Computed values

* pyridine adsorbed on bare Pt(111), coverage 0.94 per nm², intact: r²SCAN+rVV10 shortest bond from adsorbate C to surface Pt 2.15 Å, shortest bond from adsorbate N to surface Pt 2.13 Å, largest change in carbon-carbon bond length on adsorption 0.081 Å, largest Δd(C-N) on adsorption 0.054 Å